First-principles data

Calculations on monoclinic InAlGaSbAs₂ [C2, no. 5] with GGA-PBEsol yield a volume per atom of 26.5 Å3/atom.